Crystal	Symmetry	System	Functional	Remark	Result
cubic Y2O3	Ia-3	interstitial F, in the lowest form on its migration path	HSE	a rival form or path lies close; not checked against measurements	lowest principal value of the elastic dipole tensor for q = -1, E_F = E_VBM (positive = expansive) 4.2 eV; elastic dipole tensor, middle principal component, q = -1, E_F at VBM, positive if the defect expands the lattice 6.3 eV; largest principal value of the elastic dipole tensor in charge state -1 with the Fermi level at the VBM (positive for lattice expansion) 6.3 eV
bare W(110) surface	-	reaction SiMe3Cl → SiMe3* + Cl* (SiMe3Cl = chlorotrimethylsilane), 1.13 nm² supercell	r2SCAN+rVV10	this method missed its lab check on barriers	activation barrier relative to the adsorbed state 0.47 eV; TS energy relative to separated reactants -0.32 eV
h-BN-like AlN with 41.7% Y substitution on the cation sublattice, layers constrained to be planar	-	fully relaxed Al28Y20N48 supercell, one special quasi-random structure	LDA	not checked against measurements	lattice parameter a 3.567 Å; lattice constant c 4.537 Å
one sodium atom on an unsupported, defect-free monolayer of 1T-HfS2	-	-	RPBE on r2SCAN+rVV10 geometries	not checked against measurements; may not be converged	cross-layer diffusion barrier starting at the landing site 4.80 eV
gas-phase reaction GeCl3(StBu) → GeCl3 + StBu	-	-	a collision-limit estimate on ωB97M(2)//PBE0-D3(BJ)	not checked against measurements	upper bound on log10(k∞/s⁻¹) at 200 °C -14.5; upper bound on log10(k∞/s⁻¹) at 300 °C -8.5; upper bound on log10(k∞/s⁻¹) at 400 °C -4.3
monoclinic HfO2	P21/c	C on O's site, on the O site with 3 Hf neighbours at a mean 2.08 Å, net spin 1 μB at charge +3 and 0 μB at charge +2	DD-r2SCAN	it has rearranged away from the named sites; one charge is never the lowest (negative U); the spin is unsure; such values missed their lab check	relaxation energy in charge state +3, from the equilibrium geometry of charge state +2 1.24 eV; mean number of phonons emitted (Huang–Rhys factor) on relaxing in charge state +3 from the charge +2 geometry 28; effective vibrational energy ħΩ of the charge +3 state along the +3/+2 configuration coordinate 39 meV; relaxation energy in charge state +2, from the equilibrium geometry of charge state +3 1.15 eV; mean number of phonons emitted (Huang–Rhys factor) on relaxing in charge state +2 from the charge +3 geometry 28; effective vibrational energy ħΩ of the charge +2 state along the +3/+2 configuration coordinate 36 meV
methylated amorphous SiO2 as a model for SiOCH, with 2.8 Si–CH3 nm⁻² and 1.4 OH nm⁻²	-	pentanenitrile adsorbed, 1.45 nm² supercell	r2SCAN+rVV10	not checked against measurements; one patch of a glass that a learned potential made; the slab may have a lower form	ΔE_ads for the molecularly adsorbed state (negative = stable) -0.90 eV
gaseous MgCp2	-	name: bis(cyclopentadienyl)magnesium	r2SCAN-D4//ωB97X-D3(BJ)	not checked against measurements; the ion is at best metastable	AEA -0.26 eV; first VDE of the corresponding monoanion 1.16 eV
C	Fd-3m	Zr on C's site, neutral	r²SCAN	-	Zr–C distance to the 3 nearest C neighbors 1.89 Å; radial force constant k_r between Zr and each of its 3 nearest C neighbours 34.2 eV/Å²; 4th shortest Zr–C interatomic distance 2.11 Å; bond-stretching force constant k between Zr and its 4th closest C atom 17.7 eV/Å²
a-InGaZnO4	-	reaction In-O + H2O → In-OH + H-O of one molecule with one In-O bond, at one 2.27 Å bond picked as typical, with the attacked In bonded to 6 O, and the leaving O to 2 Ga, 1 Zn and 1 In at angles of 95°, 96° and 96° to the bond	r2SCAN+rVV10	a learned potential made the glass; other bonds change too; the attacked bond doesn't fully break; a higher saddle may lie on the way	zero-point energy correction to the transition-state energy relative to the free gas and the empty glass 0.00 eV
wurtzite GaN with 8.33% Ca and 8.33% Ge on the cation sublattice	-	fully relaxed Ga40Ca4Ge4N48 supercell, one special quasi-random structure	HSE	not checked against measurements	square of the thickness-mode electromechanical coupling factor k_t 1.9 %
amorphous In2O3	-	O atom (bonded to 4 In at 2.12 to 2.40 Å), defect-free, quenched sample 1	r²SCAN	such values missed their lab check; a learned potential made the glass; the sign means little, as η is near 1	C_Q (e²qQ/h) of ¹⁷O 1.96 MHz; electric field gradient asymmetry parameter 0.95
PCl3 on an initially clean (110) surface of NiAl	-	molecular adsorption, coverage 1.08 nm⁻²	vdW-DF2	at best metastable, as a reacted form is lower in r2SCAN+rVV10	shortest adsorbate–surface P–Ni distance 2.23 Å
elementary step MoO2Cl* → MoOCl* + O* on O-covered Mo(110) with 8.0 preadsorbed O atoms per nm²	-	surface cell area 1.12 nm²	r2SCAN+rVV10//rev-vdW-DF2	this method puts whole depositions too far uphill; the layer rearranges into a higher form than its reference, and a lower one may exist	reaction energy E_rxn, non-interacting separate adsorbates -0.10 eV
polar orthorhombic (Pca2_1) ZrO2, Sn on 3.12% of cation sites, uncompensated O vacancies on 1.56% of O sites	-	fully relaxed Zr31SnO63 supercell, one special quasi-random structure	GGA-PBEsol	not checked against measurements	lattice parameter a 5.267 Å; b lattice parameter 5.043 Å; lattice constant c 5.081 Å
AlMe2Cl adsorbed on hydroxylated wurtzite ZnO(0001), with 5.6 bridging OH per nm²	-	molecular adsorption, coverage 0.92 nm⁻²	HSE06-D3//r2SCAN+rVV10	not checked against measurements; the slab has an unscreened polarization field; counts from the monomer, though the vapour can be largely dimers; at best metastable, as a reacted form is lower in r2SCAN+rVV10; a bond of the surface opens	E_slab+ads − E_slab − E_ads,free -3.32 eV